Crystal & System & Functional & Remark & Work function [eV] \\
\hline
Cl1 O1 Ti1 & sheet & r2SCAN meta-GGA & - & 5.17 \\
Ta3CrSe8 & sheet & DFT (PBE) & - & 4.72 \\
S1 Se1 Ti1 & sheet, +1.2% uniaxial strain in its plane, at right angles to a shortest lattice vector & DFT (PBEsol) & - & 5.49 \\
Mo1 Re1 S4 & sheet & DFT (PBEsol) & - & 4.49 \\
Se2 V1 & sheet & r2SCAN+rVV10 & - & 5.38 \\
Ga1 Li1 Te2 & sheet, on the lattice of InGaTe2 & r2SCAN meta-GGA & doubtful & 6.35 \\
Cu1 O1 & sheet, +2.4% uniaxial strain in its plane, at right angles to a shortest lattice vector & DFT-LDA & - & 5.41 \\
Ge1 Sb2 Te4 & sheet & PBEsol+SOC & doubtful & 4.45 \\
Cl6 Cr1 V1 & sheet, +0.5% uniaxial strain in its plane, at right angles to a shortest lattice vector & DFT (PBEsol) & - & 5.77 \\
VS2 & sheet, on the lattice of NbS2 & DFT-LDA & - & 6.34 \\
Re1 Se4 Zr1 & sheet, on the lattice of MoReSe4 & PBEsol+SOC & - & 5.24 \\
InSc3SeTe5 & sheet, on the lattice of BiSc3SeTe5 & DFT (PBEsol) & doubtful & 5.10 \\
Sr1 Te6 Zr1 & sheet, +2.4% biaxial strain in its plane & DFT (PBEsol) & doubtful & 4.56 \\
Br1 O1 V1 & sheet & optB86b-vdW+U & doubtful: the run may have ended in a false, metastable or unconverged electronic or spin state & 5.69 \\
Se4 Sn1 Ti1 & sheet & DFT (PBEsol) & - & 5.76 \\
Nb1 S2 & sheet & r2SCAN meta-GGA & - & 6.23 \\
Mo1 Re1 Se4 & sheet & rev-vdW-DF2 & - & 4.48 \\
In2 Te3 & sheet, +0.75% biaxial strain in its plane & r2SCAN+D3(BJ) & - & 5.59 \\
Cl3 V1 & sheet & DFT (PBE) & - & 5.73 \\
TaMoO4 & sheet & r2SCAN meta-GGA & - & 7.50 \\
Re1 S6 W2 & sheet & AM05 & - & 3.92 \\
Nb1 Te4 W1 & sheet, +1% biaxial strain in its plane & DFT (PBE) & - & 4.85 \\
Mo2 Nb1 S5 Se3 W1 & sheet, -1% biaxial strain in its plane & DFT (PBE) & doubtful & 5.55 \\
WPI & sheet & r2SCAN meta-GGA & doubtful & 5.04 \\